First-principles data

1. α-In<sub>2</sub>Se<sub>3</sub>-like In<sub>2</sub>S<sub>3</sub> homobilayer in AcBbA BcCaB registry (bottom layer tetrahedral side up, top layer tetrahedral side down), with -4% biaxial strain applied, stacking notation starts at the bottom, capitals mark anions: rev-vdW-DF2 with spin-orbit coupling (remark: not checked against measurements; a layer's own planes slip at some shifts, so it may keep its form only by symmetry) electrostatic potential offset Δφ of the upper layer relative to the lower (averaged over atomic positions) -5.7 mV